Calculations on Eu4B4O11F2 [C2/c] with r2SCAN meta-GGA yield an electron DOS mass m_de of 21 m_0, an effective density of states in the conduction band at 300 K of 2.5e+21 cm^-3, a spacing of the two lowest conduction bands in the spin channel of the CBM of 0.00 eV, an energy distance to the bottom of the conduction band of opposite spin of 3.95 eV, an effective mass of holes of 7.6 m_0 and a hole DOS mass m_dh of 5.5 m_0.

Calculations on monoclinic TiP3O9 [Cc, monoclinic] with r2SCAN+U yield an electron DOS mass m_de of 6.2 m_0, an effective density of states in the conduction band at 300 K of 3.9e+20 cm^-3, a spacing of the two lowest conduction bands in the spin channel of the CBM of 0.00 eV, an energy distance to the bottom of the conduction band of opposite spin of 0.64 eV, a hole DOS mass m_dh of 15 m_0 and a VB effective density of states at 300 K of 1.4e+21 cm^-3.

With r2SCAN+rVV10, we obtain for monoclinic rubidium cadmium palladium chloride (Rb2Cd2PdCl8) [C2/m, monoclinic] an electron DOS mass m_de of 10 m_0, an effective density of states in the conduction band at 300 K of 8.3e+20 cm^-3, an energy offset of the second conduction band from the first of 1.80 eV, an effective mass of holes of 11 m_0, a hole DOS mass m_dh of 10 m_0 and a VB effective density of states at 300 K of 8.5e+20 cm^-3.

With r2SCAN+rVV10, we obtain for monoclinic potassium chromium uranium selenide (K2Cr2USe6) [C2/m, monoclinic] an electron DOS mass m_de of 1.4 m_0, an effective density of states in the conduction band at 300 K of 4.3e+19 cm^-3, a spacing of the two lowest conduction bands in the spin channel of the CBM of 0.44 eV, an energy distance to the bottom of the conduction band of opposite spin of 1.11 eV, an effective mass of holes of 5.5 m_0 and a hole DOS mass m_dh of 5.5 m_0.

Calculations on monoclinic Tl2MoBr4Cl2 [C2/m, monoclinic] with r2SCAN+U+rVV10 yield an electron DOS mass m_de of 2.1 m_0, an effective density of states in the conduction band at 300 K of 7.9e+19 cm^-3, a spacing of the two lowest conduction bands in the spin channel of the CBM of 1.30 eV, an effective mass of holes of 1.4 m_0, a hole DOS mass m_dh of 1.4 m_0 and a VB effective density of states at 300 K of 4.4e+19 cm^-3.

Calculations on SrAgNiF6 [P21/c] with r2SCAN+U yield an electron DOS mass m_de of 6.6 m_0, an effective density of states in the conduction band at 300 K of 4.2e+20 cm^-3, a spacing of the two lowest conduction bands in the spin channel of the CBM of 0.00 eV, an energy distance to the bottom of the conduction band of opposite spin of 3.81 eV, an effective mass of holes of 2.4 m_0 and a hole DOS mass m_dh of 2.3 m_0.

With r2SCAN+U, we obtain for SrZnFe(PO4)2 [P-1] an electron DOS mass m_de of 0.74 m_0, an effective density of states in the conduction band at 300 K of 1.6e+19 cm^-3, a spacing of the two lowest conduction bands in the spin channel of the CBM of 0.10 eV, a hole DOS mass m_dh of 22 m_0, a VB effective density of states at 300 K of 2.6e+21 cm^-3 and an energy separation to the next valence band of the same spin of 0.19 eV.

With r2SCAN meta-GGA, we obtain for trigonal barium neptunium molybdenum oxide (BaNpMoO6) [P312, trigonal] an electron DOS mass m_de of 7.9 m_0, an effective density of states in the conduction band at 300 K of 5.5e+20 cm^-3, a spacing of the two lowest conduction bands in the spin channel of the CBM of 0.01 eV, an effective mass of holes of 36 m_0, a hole DOS mass m_dh of 27 m_0 and a VB effective density of states at 300 K of 3.5e+21 cm^-3.

With r2SCAN meta-GGA, we obtain for orthorhombic sodium protactinium sulfide (Na3PaS4) [Cmmm, orthorhombic] an electron DOS mass m_de of 11 m_0, an effective density of states in the conduction band at 300 K of 9.5e+20 cm^-3, an energy offset of the second conduction band from the first of 0.06 eV, an effective mass of holes of 3.5 m_0, a hole DOS mass m_dh of 6.5 m_0 and a VB effective density of states at 300 K of 4.2e+20 cm^-3.

With r2SCAN meta-GGA, we obtain for Dy6TeO12 [R-3] an electron DOS mass m_de of 0.79 m_0, an effective density of states in the conduction band at 300 K of 1.8e+19 cm^-3, an energy offset of the second conduction band from the first of 1.90 eV, an effective mass of holes of 3.8 m_0, a hole DOS mass m_dh of 11 m_0 and a VB effective density of states at 300 K of 9.6e+20 cm^-3.

With r2SCAN+U+rVV10, we obtain for Na2InVBr6 [P1] an electron DOS mass m_de of 3.3 m_0, an effective density of states in the conduction band at 300 K of 1.5e+20 cm^-3, a spacing of the two lowest conduction bands in the spin channel of the CBM of 1.26 eV, an effective mass of holes of 2.2 m_0, a hole DOS mass m_dh of 2.5 m_0 and a VB effective density of states at 300 K of 9.9e+19 cm^-3.

With r2SCAN+rVV10, we obtain for triclinic C23H27BrO4 [P1, triclinic] an electron DOS mass m_de of 11 m_0, an effective density of states in the conduction band at 300 K of 8.6e+20 cm^-3, an energy offset of the second conduction band from the first of 0.74 eV, an effective mass of holes of 11 m_0, a hole DOS mass m_dh of 8.3 m_0 and a VB effective density of states at 300 K of 6e+20 cm^-3.